Calculated properties

MS2 predicts that a 2D sheet of Zr2PtSe2S4 (remark: doubtful: it includes the strain energy of another functional's geometry) has a ΔE_mix vs. isostructural 2D Zr3Se2S4 and 2D Pt3Se2S4 of 67.11 meV per atom.
MS2 gives a 2D sheet of hexagonal BN (P-6m2) (1 layer) an EA of 0.98 eV. As measured, BN (cubic, F-43m) has an electron affinity of -0.3 eV.
vdW-DF2 predicts that a (11-20) slab of hexagonal HfTaN2 (P-6m2) (4.6 Å film) (remark: doubtful: it includes the strain energy of another functional's geometry) has a surface energy γ of 2.05 J/m2.
r2SCAN gives a neutral O interstitial in tetragonal NaZnAs (P4/nmm) (24-atom cell) a displacement d_max of the most displaced host atom of 0.532 Å.